| formula | space group | theory | density [g/cm³] | states at Fermi level [per eV per atom] |
|---|---|---|---|---|
| Na₄Ba₅Pd₅ | Pm, monoclinic | DFT (PBEsol) | 4.79 | 0.43 |